Computed values

Si–Si bond cleavage by aqueous F⁻ at the (100)-like SiHF-Si edge site of the H-terminated Si10 cage cluster, extra explicit waters: 3, etchant: 1 M, mechanism: associative / r2SCAN-D4/SMD//B3LYP-D4 (remark: this method missed its lab check; no saddle was found, so a constrained structure stands in for it) / Gibbs energy change from the separated reactants to transition state 2 (Si–Si bond scission) at 25 °C 47.9 kJ/mol
Si–Ge bond cleavage in Si(SiH₃)₂(OH)-GeH₃ (a cluster model of SiGe) by HF₂⁻ in aqueous solution, extra explicit waters: 3, etchant: 1 M, mechanism: associative / PBE0-D3(BJ)/SMD//B3LYP-D4 (remark: this method missed its lab check; no saddle was found, so a constrained structure stands in for it) / ΔG(isolated reactants → transition state 2) for cleavage of the Si–Ge bond at 25 °C 72.2 kJ/mol
the aqueous cleavage of the Y-O bond of YF2(H2O)-OY(OH)2(H2O) (a cluster model of Y2O3) by HF, 3 further explicit waters, etchant at 1 mol/L, a path on which the metal first binds the new group / PBE0-D3(BJ)/SMD//B3LYP-D4 (remark: this method missed its lab check; in ωB97M-V/SMD it lies below a neighboring minimum, so is no barrier from that side; includes the metal's uptake of water; the metal may hold too few waters; forms with a further bridge, which can be much lower, were left out) / ΔG(TS2, 2 H transfers) vs. separated reactants at 25 °C -77.0 kJ/mol
aqueous cleavage of the Si-As bond of SiH2(OH)-AsH2 (a cluster model of arsenic-doped silicon) by water, direct pathway with no adduct intermediate, in pure water, 3 extra water molecules treated explicitly / r2SCAN-D4/SMD//B3LYP-D4 (remark: this method missed its lab check; in ωB97M-V/SMD it lies below a neighboring minimum, so is no barrier from that side) / ΔG of TS2 vs. separated reactants (H transfer, 25 °C) 33.3 kJ/mol
hydrolytic cleavage of the silicon–oxygen bond of the SiO₂ model compound Si(OH)₂F-OSiH₃ by H₃O⁺ in aqueous acid, extra explicit waters: 2, etchant: 1 M, mechanism: associative / ωB97M-V/SMD//B3LYP-D4 (remark: this method missed its lab check; in ωB97M-V/SMD it lies below a neighboring minimum, so is no barrier from that side; the vibrations don't confirm a saddle; probably too high, as the hydronium must stay beside the bond) / ΔG of TS2 vs. separated reactants (H transfer, 25 °C) 74.1 kJ/mol
wet-etch step in which water, with the help of H₃PO₄(aq), cleaves the B-O bond of B(OH)₂-OSi(OH)₃ (model cluster for borosilicate glass), extra explicit waters: 3, etchant: 1 M, mechanism: associative / LC-ωPBE-D3(BJ)/SMD//B3LYP-D4 (remark: this method missed its lab check; in ωB97M-V/SMD it lies below a neighboring minimum, so is no barrier from that side) / ΔG(TS2, 2 H transfers) vs. separated reactants at 25 °C 49.6 kJ/mol / ΔG(TS3, B–O cleavage) vs. separated reactants at 25 °C 53.2 kJ/mol
aqueous reaction Si(OH)₃-OH + HF (Si-O bond cleavage), extra explicit waters: 3, etchant: 1 M, mechanism: associative / ωB97M-V/SMD//B3LYP-D4 (remark: this method missed its lab check; in ωB97M-V/SMD it lies below a neighboring minimum, so is no barrier from that side) / ΔG of TS2 vs. separated reactants (H transfer, 25 °C) 30.3 kJ/mol
the aqueous cleavage of the Si-H bond of SiH(SiH3)2-H (a cluster model of silicon) by HF, 3 further explicit waters, etchant at 1 mol/L, associative path / PBE0-D3(BJ)/SMD//B3LYP-D4 (remark: this method missed its lab check; in ωB97M-V/SMD it lies below a neighboring minimum, so is no barrier from that side) / Gibbs free energy of TS2 (Si–H bond cleavage with H transfer) relative to the separated reactants at 25 °C 76.0 kJ/mol
the aqueous cleavage of the Si-Si bond of SiH2(SiH3)-SiH3 (a cluster model of silicon) by F⁻, 3 further explicit waters, etchant at 1 mol/L, associative path / PBE0-D3(BJ)/SMD//B3LYP-D4 (remark: this method missed its lab check; no saddle was found, so a constrained structure stands in for it) / Gibbs energy change from the separated reactants to transition state 2 (Si–Si bond scission) at 25 °C 107.7 kJ/mol
aqueous cleavage of the Sn-O bond of Sn(CH3)(OH)2-OSn(OH)2CH3 (a cluster model of a tin-oxo resist) by two HF, 3 additional explicit water molecules, 1 M preassociated etchant, incoming ligand binds to the metal first / ωB97M-V/C-PCM//B3LYP-D4 (remark: this method missed its lab check; in ωB97M-V/SMD it lies below a neighboring minimum, so is no barrier from that side; includes the metal's uptake of water; the metal may hold too few waters; forms with a further bridge, which can be much lower, were left out) / ΔG(TS2, 2 H transfers) vs. separated reactants at 25 °C -18.7 kJ/mol
water-induced Ga–P bond scission in aqueous Ga(OH)₂(H₂O)-PH₂ (a molecular model of GaP), no further explicit waters, etchant at 1 mol/L, hydrolysis / DLPNO-CCSD(T)/CBS//B3LYP-D4 plus ωB97M-V/SMD solvation (remark: this method missed its lab check; in ωB97M-V/SMD it lies below a neighboring minimum, so is no barrier from that side; includes the metal's uptake of water; the metal may hold too few waters) / ΔG(isolated reactants → transition state 2) for cleavage of the Ga–P bond at 25 °C 17.2 kJ/mol
aqueous cleavage of the Si-Si bond of SiH3-SiH3 (a cluster model of silicon) by F⁻ with NH4⁺, 3 more waters included explicitly, 1 mol dm⁻³ etchant with its components already associated, proceeds associatively / DLPNO-CCSD(T)/CBS//B3LYP-D4 plus ωB97M-V/SMD solvation (remark: this method missed its lab check; no saddle was found, so a constrained structure stands in for it) / Gibbs energy change from the separated reactants to transition state 2 (Si–Si bond scission) at 25 °C 95.1 kJ/mol / ΔG(isolated reactants → TS3) at 25 °C with the Si-O bond forming in TS3 98.2 kJ/mol
oxidative attack by peroxyacetic acid on the Ge–H bond of Ge(OH)₃-H in aqueous medium, extra explicit H2O: 3, etchant: 1 mol/L, reaction type: multistep oxidation / ωB97M-V/C-PCM//B3LYP-D4 (remark: this method missed its lab check; probably too high, as this functional overestimates saddles with a long O-O bond) / TS2 free energy at 25 °C referenced to infinitely separated reactants (H-O bond making, Ge-H and O-O bond breaking) 137.6 kJ/mol
aqueous cleavage of the Si-O bond of Si(OH)-O at a corner of the cube Si8O12, whose other corners bear H (a cluster model of SiO2) by HF with H3O⁺, 3 more waters included explicitly, 1 mol dm⁻³ etchant with its components already associated, proceeds associatively / r2SCAN-D4/SMD//B3LYP-D4 (remark: this method missed its lab check; in ωB97M-V/SMD it lies below a neighboring minimum, so is no barrier from that side) / ΔG of TS2 vs. separated reactants (H transfer, 25 °C) 36.9 kJ/mol
the aqueous cleavage of the Si-N bond of Si(NHSiH3)2(OH)-NHSiH3 (a cluster model of silicon nitride) by water (helped by HF), 3 further explicit waters, etchant at 1 mol/L, associative path / LC-ωPBE-D3(BJ)/SMD//B3LYP-D4 (remark: this method missed its lab check; in ωB97M-V/SMD it lies below a neighboring minimum, so is no barrier from that side) / free energy of the second transition state (Si–N bond breaking and hydrogen transfer) with respect to the isolated reactants at 25 °C 46.2 kJ/mol
In–P bond cleavage in In(OH)₂(H₂O)-PH₂ (a cluster model of InP) by HF in aqueous solution, 3 added explicit waters, c(etchant) = 1 mol/L, via initial addition of the new group to the metal / LC-ωPBE-D3(BJ)/SMD//B3LYP-D4 (remark: this method missed its lab check; no saddle was found, so a constrained structure stands in for it; includes the metal's uptake of water; the metal may hold too few waters) / relative free energy of TS2 at 25 °C (In-F bond formation, separated reactants taken as zero) 25.5 kJ/mol
the aqueous cleavage of the Ge-H bond of GeH(GeH3)F-H (a cluster model of germanium) by OH⁻, 3 further explicit waters, etchant at 1 mol/L, associative path / PBE0-D3(BJ)/SMD//B3LYP-D4 (remark: this method missed its lab check; no saddle was found, so a constrained structure stands in for it) / ΔG(isolated reactants → transition state 2) for cleavage of the Ge–H bond at 25 °C 94.3 kJ/mol
Si–O bond scission by HF in water for the SiH(OH)₂–OSiH₃ cluster model of hydrogen silsesquioxane (HSQ), extra explicit waters: 3, etchant: 1 M, mechanism: associative / ωB97M-V/SMD//B3LYP-D4 (remark: this method missed its lab check; in ωB97M-V/SMD it lies below a neighboring minimum, so is no barrier from that side) / ΔG of TS2 vs. separated reactants (H transfer, 25 °C) 39.4 kJ/mol / ΔG(TS3, Si–O cleavage) vs. separated reactants at 25 °C 31.5 kJ/mol
Si(OSiH₃)₂(OH)-OSiH₃ + NH₂OH(aq) (Si–O cleavage, attack via the etchant's O, SiO₂ cluster model), extra explicit waters: 3, etchant: 1 M, mechanism: associative / PBE0-D3(BJ)/SMD//B3LYP-D4 (remark: this method missed its lab check; in ωB97M-V/SMD it lies below a neighboring minimum, so is no barrier from that side) / ΔG of TS2 vs. separated reactants (H transfer, 25 °C) 85.3 kJ/mol / ΔG(TS3, Si–O cleavage) vs. separated reactants at 25 °C 90.4 kJ/mol
Si–Si scission by OH⁻(aq) at Si(OH)₂-Si in a Si(100) cluster model (edge site, H-terminated Si10 cage), extra explicit waters: 3, etchant: 1 M, mechanism: associative / r2SCAN-D4/SMD//B3LYP-D4 (remark: this method missed its lab check; in ωB97M-V/SMD it lies below a neighboring minimum, so is no barrier from that side) / Gibbs energy change from the separated reactants to transition state 2 (Si–Si bond scission) at 25 °C 2.6 kJ/mol
the aqueous cleavage of the Ge-Ge bond of GeH2(GeH3)-GeH3 (a cluster model of germanium) by water (helped by H3PO4), 3 further explicit waters, etchant at 1 mol/L, direct path with no adduct / PBE0-D3(BJ)/SMD//B3LYP-D4 (remark: this method missed its lab check; in ωB97M-V/SMD it lies below a neighboring minimum, so is no barrier from that side) / ΔG of TS2 vs. separated reactants (H transfer, 25 °C) 153.1 kJ/mol
the aqueous cleavage of the Si-C bond of Si(OH)2F-CH2SiH3 (a cluster model of SiC or SiCO) by acid hydrolysis with H3O⁺, 3 further explicit waters, etchant at 1 mol/L, direct path with no adduct / PBE0-D3(BJ)/SMD//B3LYP-D4 (remark: this method missed its lab check; no saddle was found, so a constrained structure stands in for it; probably too high, as the hydronium must stay beside the bond) / Gibbs energy of the second transition state relative to the separated reactants (Si-O forms, Si-C breaks and H transfer, 25 °C) 169.2 kJ/mol
H₃O⁺-promoted acid hydrolysis of the B–O bond of the B(OH)₂–OSi(OH)₃ cluster in water (model of borosilicate glass), 1 further explicit water, etchant at 1 mol/L, associative path / DLPNO-CCSD(T)/CBS//B3LYP-D4 plus ωB97M-V/SMD solvation (remark: this method missed its lab check; in ωB97M-V/SMD it lies below a neighboring minimum, so is no barrier from that side; with so few waters the separated reactants lie too high, so the etchant seems too reactive) / ΔG of TS2 vs. separated reactants (H transfer, 25 °C) 71.8 kJ/mol
aqueous reaction Ga(OH)₂(H₂O)-OSi(OH)₃ + HCl (Ga–O cleavage, Ga silicate cluster model), 3 additional explicit water molecules, 1 M preassociated etchant, incoming ligand binds to the metal first / LC-ωPBE-D3(BJ)/SMD//B3LYP-D4 (remark: this method missed its lab check; in ωB97M-V/SMD it lies below a neighboring minimum, so is no barrier from that side; includes the metal's uptake of water; the metal may hold too few waters; forms with a further bridge, which can be much lower, were left out) / ΔG of TS2 vs. separated reactants (H transfer, 25 °C) -28.6 kJ/mol
silicon nitride wet-etch step in which water, aided by HF, cleaves the Si-N bond of the model cluster Si(NH₂)₂(OH)-NHSiH₃ in aqueous solution, extra explicit waters: 3, etchant: 1 M, mechanism: associative / PBE0-D3(BJ)/SMD//B3LYP-D4 (remark: this method missed its lab check; in ωB97M-V/SMD it lies below a neighboring minimum, so is no barrier from that side) / ΔG of TS2 vs. separated reactants (H transfer, 25 °C) -3.4 kJ/mol
aqueous cleavage of the Si-Si bond of Si(OH)-Si at a corner of a ten-atom cage cut from silicon and capped with H, as on a (111) face (a cluster model of silicon) by water, associative reaction in pure water with 3 more waters included explicitly / ωB97M-V/C-PCM//B3LYP-D4 (remark: this method missed its lab check; in ωB97M-V/SMD it lies below a neighboring minimum, so is no barrier from that side; the vibrations don't confirm a saddle) / Gibbs energy change from the separated reactants to transition state 2 (Si–Si bond scission) at 25 °C 109.6 kJ/mol
the aqueous cleavage of the Si-O bond of SiH2(OH)-OSiH3 (a cluster model of hydrogen silsesquioxane) by F⁻, 3 further explicit waters, etchant at 1 mol/L, associative path / LC-ωPBE-D3(BJ)/SMD//B3LYP-D4 (remark: this method missed its lab check; no saddle was found, so a constrained structure stands in for it) / ΔG(isolated reactants → transition state 2) for cleavage of the Si–O bond at 25 °C 70.2 kJ/mol
the aqueous cleavage of the Si-O bond of Si(OSi(OH)3)2(OH)-OSi(OH)3 (a cluster model of SiO2) by HF, 3 further explicit waters, etchant at 1 mol/L, associative path / ωB97M-V/SMD//B3LYP-D4 (remark: this method missed its lab check; in ωB97M-V/SMD it lies below a neighboring minimum, so is no barrier from that side) / free energy of the second transition state (Si–O bond breaking and hydrogen transfer) with respect to the isolated reactants at 25 °C 48.4 kJ/mol
Ge–Ge bond scission by OH⁻ in water for the germanium model cluster Ge(GeH₃)F₂–GeH₃, extra explicit waters: 3, etchant: 1 M, mechanism: associative / LC-ωPBE-D3(BJ)/SMD//B3LYP-D4 (remark: this method missed its lab check; no saddle was found, so a constrained structure stands in for it) / Gibbs energy change from the separated reactants to transition state 2 (Ge–Ge bond scission) at 25 °C 74.4 kJ/mol
Ge–O bond cleavage in Ge(OH)₃-OGe(OH)₃ (a cluster model of GeO₂) by HF in aqueous solution, extra explicit waters: 3, etchant: 1 M, mechanism: associative / PBE0-D3(BJ)/SMD//B3LYP-D4 (remark: this method missed its lab check; in ωB97M-V/SMD it lies below a neighboring minimum, so is no barrier from that side) / ΔG of TS2 vs. separated reactants (H transfer, 25 °C) 12.0 kJ/mol
aqueous cleavage of the B-O bond of B(OH)2-OSi(OH)3 (a cluster model of borosilicate glass) by HF with HCl, 3 more waters included explicitly, 1 mol dm⁻³ etchant with its components already associated, proceeds associatively / ωB97M-V/C-PCM//B3LYP-D4 (remark: this method missed its lab check; in ωB97M-V/SMD it lies below a neighboring minimum, so is no barrier from that side) / ΔG of TS2 vs. separated reactants (H transfer, 25 °C) 20.1 kJ/mol
Si–O bond cleavage in SiH₃-OH by F⁻ in aqueous solution, extra explicit waters: 3, etchant: 1 M, mechanism: associative / ωB97M-V/C-PCM//B3LYP-D4 (remark: this method missed its lab check; no saddle was found, so a constrained structure stands in for it) / free energy of the second transition state (Si–O bond breaking and hydrogen transfer) with respect to the isolated reactants at 25 °C 84.5 kJ/mol